Calculated properties

crystal  space group  theory  mean Al–neighbor distance (4 nearest neighbors) [Å]
Sc3Pd2Al2Ga2  Pm  r²SCAN  2.590